Calculated properties

Compound; Symmetry; System; Theory; Remark; Result
MnZn₃Se₄; P4̄2m; -; r²SCAN; -; conduction-band effective mass 0.17 m0
V₂Fe; P3̄m1; at 2.5 gigapascals; HSEsol; -; calculated electronic band gap 0.00 eV
Sc₇InN₈; I4/mmm; -; r²SCAN; -; E_form -1.89 eV per atom
MgZn3Ge2O8; Cm; -; HSE06; doubtful: it includes the strain energy of another functional's geometry; energy of mixing ΔE_mix (reference states: Mg₂GeO₄ and Zn₂GeO₄, both in space group Cmc21) 0.117 meV per atom
AgHg₂Cu₃; P3̄m1; -; PET-OMat-S (machine-learned potential); -; cell volume per atom 16.1 Å³ per atom
LaZr₂Ir₂; I4/mmm; -; WC; -; cell volume per atom 22.3 Å³ per atom
LaRu₂SiAs; I4mm; at 2 gigapascals; HSE06; -; calculated electronic band gap 0.00 eV
Hg₃Zn₂Se₂Te₃; R3m; -; TM; doubtful: it includes the strain energy of another functional's geometry; E_form -0.19 eV per atom
TiAgAl2; P4/mmm; -; PBEsol; -; calculated electronic band gap 0.00 eV
LuCuSi; P6₃/mmc; -; PBEsol+D3(BJ); doubtful: it includes the strain energy of another functional's geometry; E_form -0.68 eV per atom
CaAgRhH₆; F4̄3m; -1.5% uniaxial strain parallel to [001]; LDA; -; cell volume per atom 8.8 Å³ per atom
Cs₄ZnP₂; R3̄m; (0001)-plane biaxial strain: +1.6%; PBEsol; -; lowest zone-centre optic mode frequency (negative when imaginary) 30.37 cm⁻¹